First-principles data

With r2SCAN+rVV10 with HSE06 band edges, we obtain for orthorhombic CaTiO3(100) on cubic LaAlO3(110) a VBM of CaTiO3 relative to LaAlO3 of -0.395 eV and a CBM of CaTiO3 relative to LaAlO3 of -1.34 eV.
Calculations on Pm-3m BaZrO3(100) on I4/mmm Ba3In2O6(001) with r2SCAN+rVV10 with HSE06 band edges yield a VBM of BaZrO3 relative to Ba3In2O6 of -0.529 eV and a CBM of BaZrO3 relative to Ba3In2O6 of 2.03 eV.